Q: What does PET-OMAD-S (machine-learned potential) give for the Ta-W-Mo compound TaW₂Mo (Immm, orthorhombic) (remark: without LO-TO splitting)?
A: The highest Γ-point phonon frequency is 249 cm^-1.

Task: estimate the r2SCAN meta-GGA result for the Pt-Cu-Al compound Pt₂CuAl (P4/mmm, tetragonal) (remark: without LO-TO splitting).
Answer: highest Γ-point phonon frequency 255 cm^-1

Task: estimate the HSE06 hybrid DFT result for vanadium dioxide(R) (remark: without LO-TO splitting).
Answer: highest Γ-point phonon frequency 817 cm^-1
In experiments on VO2 (low-temperature phase, P21/c), the highest zone-centre phonon is 710 cm⁻¹ (infrared-active, E perpendicular to a_m, infrared spectroscopy).

Task: estimate the HISS result for sodium tetrahydrogallate (NaGaH₄) (F4̄3m, cubic) (remark: without LO-TO splitting).
Answer: highest Γ-point phonon frequency 1965 cm^-1

Q: What does GFN1-xTB (tight binding) give for ordered In₀.₅Ga₀.₂₅Al₀.₂₅P (Pm, monoclinic) (uniaxial strain ∥ [010]: -2%) (remark: without LO-TO splitting)?
A: The highest Γ-point phonon frequency is 382 cm^-1.

Q: What does HSE06 hybrid DFT give for PdO₂F (C222₁, orthorhombic) (remark: without LO-TO splitting)?
A: The highest Γ-point phonon frequency is 1159 cm^-1.

Task: estimate the PET-MAD-S 1.6+D3(BJ) (machine-learned potential) result for Bi4As2S3 (P-3m1) (remark: without LO-TO splitting).
Answer: highest Γ-point phonon frequency 249 cm^-1

Q: What does r2SCAN meta-GGA give for KAg2InCl6 (R-3) (remark: without LO-TO splitting)?
A: The highest Γ-point phonon frequency is 264 cm^-1.